- MoW (010) (No. 65), 6.7 Å film: GGA-PBEsol electron work function 4.83 eV
- CsCl-type LiAg (Pm-3m), (110) surface, 6.7 Å film: rSCAN electron work function 3.74 eV
- PdPtFe2 (110) (No. 123), 7.7 Å film: GGA-PBE electron work function 4.72 eV
- CoMoSi (110) (No. 216), 3.9 Å film: GGA-PBE electron work function 4.57 eV
- Mn3Sn (P63/mmc), (0001) surface, 4.3 Å film: GGA-PBE electron work function 4.25 eV
- FeNi (10-10) (No. 166), 3.6 Å film: GGA-PBE electron work function 4.16 eV
- α-LaC2 (110), 11.0 Å film: GGA-PBE electron work function 2.32 eV
- NiCo2Mn (110) (No. 25), 4.1 Å film: r2SCAN+rVV10 electron work function 4.71 eV